DFT-r2SCAN gives Hf₃N [P6₃22] (element: Hf) an average Hf 4f7/2 screening shift of 0.18 eV.